{"compound": "ordered ScSe0.8S0.2", "space_group": "Immm, No. 71", "system": "neutral Sc-site vacancy (site 3 of 3), supercell size: 30 atoms, reference: pure elements", "method": "PET-OMat-S (machine-learned potential)", "formation energy [eV]": 0.52}
{"compound": "PdAg2", "space_group": "Pnma", "system": "(001) surface, 18.1 Å film", "method": "BEEF-vdW", "work function [eV]": 4.79}